Simulation summary

When monoclinic Nd₂Rh₄In₃ (#12) is calculated with r2SCAN meta-GGA (remark: 4f moments left out), the net magnetic moment is 0.00 μB per atom.
We ran r2SCAN meta-GGA on Ba5V5O14 (P-3m1) and found that its theoretical least direct gap is 0.31 eV and its theoretical band gap with spin-orbit coupling is 0.32 eV.
We ran r2SCAN meta-GGA on Pd3InGa2 (P6/mmm) and found that its net magnetic moment is 0.00 μB per atom.
We ran HSE06 hybrid DFT on monoclinic Bi₄Te₅S (#8) and found that its theoretical band gap is 0.91 eV.
We ran r2SCAN+rVV10 on triclinic Bi₂₄NbAs₇S₄₈ (#1) and found that its volume is 25.7 Å³ per atom.
When Zr3Ni4Si4 (Immm) is calculated with r2SCAN meta-GGA, the density is 6.62 g/cm³, the energy above competing phases is -19 meV/atom, the cohesive energy is 5.85 eV/atom and the states at Fermi level is 0.20 per eV per atom.
We ran r2SCAN meta-GGA on tetragonal TaRh₄Zn₃ (#123) and found that its density is 11.80 g/cm³, its energy above competing phases is -29 meV/atom, its cohesive energy is 4.90 eV/atom and its states at Fermi level is 0.20 per eV per atom.
We ran r2SCAN+rVV10 on monoclinic BiSn₁₆(BF₄)₇F₂₈ (#8) (non-spin-polarized) and found that its density is 4.38 g/cm³ and its cohesive energy is 4.58 eV/atom.
We ran r2SCAN+rVV10 on orthorhombic La₂(CN₂)NCl (#65) and found that its density is 4.84 g/cm³, its energy above competing phases is -94 meV/atom and its cohesive energy is 6.20 eV/atom.
We ran r2SCAN meta-GGA on Zn12ZrTi23O60 (Cm) and found that its volume is 13.3 Å³ per atom.
We ran DD-RSH-CAM, as a correction to r2SCAN on the (100) surface plane of orthorhombic LaSi₃N₅ (#19) (remark: about 0.6 eV more on a face of like energy) and found that its ionisation energy by DD-RSH-CAM is 5.29 eV and its electron affinity by DD-RSH-CAM is -0.11 eV.
When the (103) surface of LaIr2Si2 (I4/mmm) is calculated with r2SCAN meta-GGA, the work function is 3.82 eV.
When the (310) surface of ZnZr8N4 (I4/m) is calculated with r2SCAN meta-GGA, the work function is 3.57 eV.
When the neutral tellurium vacancy (V_Te) in orthorhombic Ag₂GeTe₃ (#44) is calculated with r2SCAN+rVV10, the change of the net moment by a vacancy is 0.00 μB.
When UCo2Ge2 (I4/mmm) is calculated with r2SCAN meta-GGA, the energy of the cheapest swap of two unlike atoms is 2.42 eV.
We ran r2SCANh on triclinic Pt₇Sn₈TcS₈ (#1) and found that its volume is 19.5 Å³ per atom.
We ran r2SCAN meta-GGA on hexagonal YAgPb (#189) and found that its volume is 24.6 Å³ per atom.
We ran r2SCAN+rVV10 on K2Na2OBr2 (I4/mmm) and found that its shear modulus is 13 GPa and its Young's modulus is 34 GPa.
We ran r2SCAN+rVV10 on BaSr2Y2Cu2PtO10 (Cm) and found that its largest atomic moment is 0.62 μB, its magnetisation is 0.00 T and its lead of parallel spins over the best other order is -4 meV per magnetic atom.
We ran r2SCAN meta-GGA on the (110) surface plane of orthorhombic MgAlCrS₄ (#74) and found that its ionization potential is 5.85 eV.
We ran r2SCAN+rVV10 on the (10-3) surface of SnH4 (C2/c) and found that its surface energy is 0.09 J/m².
When Sc5Se2 (C2/c) is calculated with r2SCAN meta-GGA, the bulk modulus is 69 GPa.
We ran r2SCAN meta-GGA on the (001) surface plane of tetragonal PrMnSi (#129) and found that its work function is 2.48 eV.
When the (011̄2) surface plane of trigonal Ge₃TeSe₂ (#156) is calculated with band alignment in G0W0 (on r2SCAN's bands) (remark: a learned potential puts a cut that couldn't be used 0.15 J/m² lower), the ionisation energy by G0W0 is 5.19 eV, the electron affinity by G0W0 is 4.43 eV, the margin for making hydrogen at pH 7 by G0W0 is -0.41 eV, the margin for making oxygen at pH 7 by G0W0 is -0.06 eV and the limiting margin for splitting neutral water by G0W0 at the most stable face is -0.41 eV.